Simulation summary

Compound & Space group & Theory & Hill-averaged shear modulus GH [GPa] & VRH Young's modulus [GPa] & Elastic modulus C11 [GPa] & Elastic modulus C12 [GPa] & Elastic modulus C44 [GPa] & Maximum phonon frequency at Γ (simulation cell) [cm^-1] \\
\hline
zinc-blende BeSe & F-43m & PET-OMAD-S (machine-learned potential) & 51.30 & 125.6 & 124.1 & 51.63 & 64.74 & 602.1 \\